Computed values

Q: What does r²SCAN+rVV10 with HSE06 band edges give for a film of Ibam Ba2ZnSb2(110) on I-42d CuAlSe2(101)?
A: The barrier height for holes going from Ba2ZnSb2 to CuAlSe2 is 1.88 eV and the barrier height for electrons going from CuAlSe2 to Ba2ZnSb2 is 0.187 eV.

Task: estimate the r²SCAN+rVV10 result for I41/amd Sn(100) on P-4m2 AlInAs2(100) [zincblende (110)].
Answer: closest atomic contact across the interface 2.74 Å and dipole-induced potential shift at the interface -0.707 eV

Q: What does r²SCAN+rVV10 with HSE06 band edges give for F-43m AlSb(110) on P41212 SiO2(100)?
A: The barrier height for holes going from AlSb to SiO2 is 4.02 eV and the barrier height for electrons going from SiO2 to AlSb is -1.98 eV.

Task: estimate the r²SCAN+rVV10 result for GaS on BiOBr.
Answer: binding energy E_b 11.9 meV Å⁻², d_int 3.41 Å and interface dipole (ID) 0.0163 eV

Q: What does r²SCAN+rVV10 give for a Pm-3m YZn(111)/Pnma Fe3C(010) junction?
A: The work per unit area to separate the interface into two free surfaces is 3.53 J m⁻², the closest atomic contact across the interface is 2.43 Å and the Φ(YZn) − Φ(Fe3C) is -0.727 eV.

Q: What does r²SCAN+rVV10 give for a Pcca BiGaO3(001)/F-43m GaP(110) junction?
A: The work per unit area to separate the interface into two free surfaces is 1.13 J m⁻², the closest atomic contact across the interface is 1.92 Å and the dipole-induced potential shift at the interface is -0.375 eV.

Q: What does r²SCAN+rVV10 with HSE06 band edges give for MoSSe on HfSeS (remark: this method failed a lab check: barrier for holes)?
A: The barrier height for holes going from HfSeS to MoSSe is -0.537 eV.

Task: estimate the r²SCAN+rVV10 result for BaO-terminated BaTiO3(001) (cubic perovskite structure) with an Ag(001) overlayer.
Answer: metal–substrate distance 3.36 Å

Q: What does r²SCAN+rVV10 with HSE06 band edges give for a P6_3/mmc Mg(0001)/R-3m BaTiF6(11-20) stack (remark: this method failed a lab check: a barrier's change between two metals on one substrate)?
A: The n-type barrier height is 0.513 eV and the p-type barrier height is 6.12 eV.

Task: estimate the r²SCAN+rVV10 with HSE06 band edges result for a Fm-3m Au(100)/P-1 In4Sn3O12(001) stack (remark: this method failed a lab check: a barrier's change between two metals on one substrate).
Answer: n-type barrier height 0.293 eV and p-type barrier height 2.49 eV

Q: What does r²SCAN+rVV10 give for a Pm-3m TbMg(100)/I-4 Cu2ZnSnS4(100) junction?
A: The closest atomic contact across the interface is 2.51 Å and the dipole-induced potential shift at the interface is -1.75 eV.

Q: What does r²SCAN+rVV10 give for a F-43m NiMnSb(110)/Imma SiB3(110) junction (remark: this method failed a lab check: work of separation)?
A: The work per unit area to separate the interface into two free surfaces is 2.33 J m⁻².

Q: What does r²SCAN+rVV10 with HSE06 band edges give for a film of P-4m2 InGaP2(100) [zincblende (110)] on I4/mmm K2HgO2(001)?
A: The barrier height for holes going from InGaP2 to K2HgO2 is -0.673 eV and the barrier height for electrons going from K2HgO2 to InGaP2 is -2.18 eV.

Task: estimate the r²SCAN+rVV10 result for a Fm-3m Mg2Si(110)/Fd-3m Bi2Sn2O7(110) junction.
Answer: work per unit area to separate the interface into two free surfaces 2.05 J m⁻², closest atomic contact across the interface 1.71 Å and dipole-induced potential shift at the interface 0.339 eV

Q: What does r²SCAN+rVV10 give for a P6_3/mmc Al5C3N(0001)/P6_3/mmc WSe2(0001) junction?
A: The work per unit area to separate the interface into two free surfaces is 0.533 J m⁻², the closest atomic contact across the interface is 2.86 Å and the dipole-induced potential shift at the interface is 0.0849 eV.

Task: estimate the r²SCAN+rVV10 result for P-3m1 CaZn2P2(10-11) on Pnma Sb2Se3(100).
Answer: work per unit area to separate the interface into two free surfaces 0.360 J m⁻², closest atomic contact across the interface 2.54 Å and dipole-induced potential shift at the interface -0.192 eV

Task: estimate the r²SCAN with HSE06 band edges result for the Gd3Si5/InAs(110) metal-semiconductor junction (remark: this method failed a lab check: a barrier's change between two contacts on one III–V crystal; this method failed a lab check: a barrier's change between two nitrides or other such compounds on Si or Ge; 4f levels left out).
Answer: n-type barrier height -0.787 eV and p-type barrier height 1.04 eV

Q: What does r²SCAN+rVV10 give for a 4H SiC(0001)A/Pn-3m Cu2O(111) junction?
A: The work per unit area to separate the interface into two free surfaces is 3.59 J m⁻², the closest atomic contact across the interface is 1.66 Å and the dipole-induced potential shift at the interface is 1.56 eV.

Q: What does r²SCAN+rVV10 give for a Fm-3m LaSe(100)/Fm-3m TbTe(100) junction?
A: The work per unit area to separate the interface into two free surfaces is 1.22 J m⁻², the closest atomic contact across the interface is 2.87 Å and the Φ(LaSe) − Φ(TbTe) is -1.01 eV.

Task: estimate the r²SCAN+rVV10 result for Fm-3m NdSe(100) on Pnnm Ti2Se(010).
Answer: closest atomic contact across the interface 2.53 Å

Task: estimate the r²SCAN+rVV10 result for the (130) facet of nickel gallium germanide (Ni4GaGe) [Pmc2_1] (ISPIN = 1).
Answer: surface energy γ 1.98 J m⁻²

Task: estimate the r²SCAN+rVV10 result for a Fm-3m Pt(100)/Pnna GeAsSe(001) junction.
Answer: closest atomic contact across the interface 2.38 Å and dipole-induced potential shift at the interface 0.807 eV

Task: estimate the r²SCAN+rVV10 with HSE06 band edges result for a R-3m Bi(0001)/I4_1/a SrMoO4(001) stack (remark: this method failed a lab check: a barrier's change between two metals on one substrate).
Answer: n-type barrier height 1.19 eV and p-type barrier height 4.00 eV

Q: What does r²SCAN+rVV10 with HSE06 band edges give for a film of Cmce BaSiN2(010) on Fm-3m CeO2(110)?
A: The barrier height for holes going from BaSiN2 to CeO2 is 2.15 eV and the barrier height for electrons going from CeO2 to BaSiN2 is 2.81 eV.

Q: What does r²SCAN+rVV10 with HSE06 band edges give for a film of F-43m InP(111)B on Pnma SrCaGe(001)?
A: The barrier height for holes going from InP to SrCaGe is -1.09 eV and the barrier height for electrons going from SrCaGe to InP is -0.560 eV.

Q: What does r²SCAN+rVV10 give for a P6_3/mmc La(0001)/P-3m1 CaMg2Bi2(0001) junction, fit 2?
A: The closest atomic contact across the interface is 3.19 Å and the dipole-induced potential shift at the interface is 0.306 eV.

Q: What does r²SCAN+rVV10 with HSE06 band edges give for a film of P6_3/m Ba4Ta2O9(10-10) on Pnma LaInO3(001)?
A: The barrier height for holes going from Ba4Ta2O9 to LaInO3 is 0.855 eV and the barrier height for electrons going from LaInO3 to Ba4Ta2O9 is 2.11 eV.

Q: What does r2SCAN meta-GGA give for the Y0.9Si0.1O1.55/GaN heterojunction (remark: a learned potential made the glass)?
A: The volumetric mass density of the gate dielectric is 4.81 g/cm^3 and the electronic contribution to the insulator's dielectric constant is 3.65.

Q: What does r²SCAN+rVV10 give for a Pm-3m Fe4N(111)/P6/mmm TaB2(0001) junction?
A: The work per unit area to separate the interface into two free surfaces is 5.37 J m⁻², the closest atomic contact across the interface is 2.14 Å and the Φ(Fe4N) − Φ(TaB2) is 0.783 eV.

Q: What does r2SCAN meta-GGA give for the (11-1) facet of titanium telluride (Ti5Te8) [C2/m]?
A: The valence band maximum below the vacuum level is 4.79 eV.

Task: estimate the r²SCAN+rVV10 with HSE06 band edges result for a film of P2_1/c Ag2SiS3(10-1) on P6_3mc ZnO(0001)A.
Answer: barrier height for holes going from Ag2SiS3 to ZnO 1.71 eV and barrier height for electrons going from ZnO to Ag2SiS3 1.70 eV

Task: estimate the r²SCAN+rVV10 result for a Fddd Sc2Se3(001)/Fm-3m BaS(100) junction.
Answer: work per unit area to separate the interface into two free surfaces 0.593 J m⁻², closest atomic contact across the interface 2.56 Å and dipole-induced potential shift at the interface 1.05 eV